[HSE06@PBE] SSeZr (P3m1): calculated band gap = 1.28 eV; vs experiment: SSeZr (P-3m1): band gap = 1.46 eV (single crystal, n-type, approximate)
[LDA] KNaI2 (R-3m): calculated band gap = 3.91 eV
[r2SCAN+D4] Al₃In₅P₃Sb₅ (Pm): calculated band gap = 0.15 eV
[HSE06@PBE] AlInO₃ (11-20) (R3m), film 8.1 angstroms in thickness: calculated band gap = 3.15 eV
[HSE06@PBE] Ga₂In₂S₃Se (Pm): calculated band gap = 1.78 eV
[PBE0@PBE] CaHfO₆SrZr (I-4): calculated band gap = 6.52 eV
[GLLB-SC] MoSeTe (P63mc): calculated band gap = 1.09 eV
[HSE03] beta-Y2Si2O7 (C2/m), (110) surface, 5.4 Å film: calculated band gap = 5.05 eV